Computed values

Calculations on Fe3Si2 (space group R-3m) (-0.75% biaxial strain in the (0001) plane) with r²SCAN (remark: doubtful) yield an E_strained − E_unstrained of 2.065 meV/atom and an average of the two in-plane principal stresses (tension taken as positive) of -3.290 GPa.
Calculations on Ca2MgS3 (space group P-3m1, no. 164) with BLYP yield a bulk modulus K of 58 GPa.
Calculations on Mn3IrRhSe8 (space group Cm, no. 8) (at 2 GPa) with MACE-MPA-0 (machine-learned potential) (remark: not the ground state) yield an atomic volume of 21 A^3/atom.
With MS2, we obtain for B2 PdAl (on the lattice of PdGa) a density of states within about 0.2 eV of the Fermi energy of 0.318 states/eV per atom and an average Fermi velocity of 9.811 10⁵ m/s.
Calculations on Mg3ZnCd2S4Se2 (space group P1, no. 1) with r²SCAN-L yield an effective mass of electrons of 0.22 m₀.
Calculations on HfWS4 (space group C2/m) (on the lattice of HfTiS4) with DFT-LDA yield a density of states within about 0.2 eV of the Fermi energy of 0.556 states/eV per atom.
With HSE, we obtain for Sc3RuIr2Al3 (space group P-62m, no. 189) a theoretical band gap of 0.0 eV.
With EAM (force field), we obtain for Ti4PtNiAl6 (space group Imm2, no. 44) a bulk modulus K of 102 GPa.
With GGA-PBEsol, we obtain for Sc4AgCu2Zn (space group R-3m, no. 166) a lowest q = 0 optical phonon frequency ν_opt (minus sign if imaginary) of 74.70 cm⁻¹.
With GGA-PBEsol, we obtain for Zn4TeSSe2 (space group Cm) (+1.2% uniaxial strain along [010]) a theoretical lowest direct bandgap of 0.879 eV.
With PBEsol+DMFT, we obtain for Ni2AuZn (space group P4/mmm, no. 123) a largest long-lived d-shell local moment in the paramagnetic state of 0.235 Bohr magnetons, a largest equal-time local magnetic moment of any d shell of 0.973 Bohr magnetons and an effective mass enhancement of 1.972.
Calculations on La4NiO8 (space group Cmmm, no. 65) with DD-r²SCANH yield a theoretical lowest direct bandgap of 2.669 eV.
With PBEsol+D3, we obtain for dichlorodifluoromethane (space group Fdd2, no. 43) an effective mass of electrons of 4.03 m₀.
Calculations on Ti3NbC2N2 (space group R-3m, no. 166) (at 6 GPa) with SOGGA yield a theoretical band gap of 0.0 eV.
With r²SCAN, we obtain for Sc2Sb4O8BrCl (space group I4/mmm, no. 139) a formation energy per atom of -2.2 eV atom⁻¹.
With WC, we obtain for Hg8SSe7 (space group P3m1, no. 156) a theoretical band gap of 0.0 eV.
With OFR2, we obtain for Cr2B3 (space group Cmcm, no. 63) (+1.2% shear strain between [100] and [001]) a theoretical band gap of 0.0 eV.
With r²SCAN, we obtain for wurtz-kesterite copper zinc silicon sulfide (-1.5% uniaxial strain along [100], other dimensions held) an effective mass of electrons of 0.25 m₀.
With r²SCAN, we obtain for SbGaN2 (space group P3m1) (at 3 GPa) an atomic volume of 15 A^3/atom.
With DFT-LDA, we obtain for C6H8N2O2 (space group P21/c, no. 14) a theoretical band gap of 2.1 eV.
Calculations on MnFePdNi5 (space group P4/mmm) with GGA-PBEsol yield a formation energy per atom of -0.1 eV atom⁻¹.
With r²SCAN, we obtain for CsKTeSe (space group P3m1, no. 156) (+2.4% uniaxial strain along [11-20], other dimensions held) an effective mass of electrons of 0.37 m₀.
With SOGGA, we obtain for Cu2HgSnSe2Te2 (space group P1, no. 1) (P1 order with 50% unlike pairs) (remark: doubtful: it includes the strain energy of another functional's geometry) an energy difference ΔE with respect to the C2 ordered configuration of 41.33 meV/atom.
Calculations on Sn2Pb7Si (space group Cm) (at 2 GPa) with r²SCAN yield a distance from Pb to its farthest first-shell neighbor of 2.976 angstrom and a relative volume variation of -5.270 %.